Simulation summary

YScInN3 in I4mm, -3% biaxial strain in the (100) plane by PBEsol => volume 12.4 Å³/atom